formula & space group & case & method & remark & result \\
\hline
cubic trinickel aluminide & #221 & P trapped at a vacancy of Al, P adjacent to 12 Ni & r²SCAN & run without spin, though r2SCAN would give the crystal moments & Bader charge of P -0.29 e; Bader volume of P 12.8 Å³ \\
α-quartz SiO2(10-10) surface with 7.6 vicinal Si-OH groups per nm² & - & etch step (*O)2SiF2 + HCl(g) → (*O)SiClF2 + *OH (HCl breaking the Si-O back bond; once the site has reacted with 1 HF), simulation box with 1.31 nm² in-plane area & r2SCAN+rVV10 & so low a frequency is only rough & lower bound on the transition state's imaginary frequency 108 cm-1 \\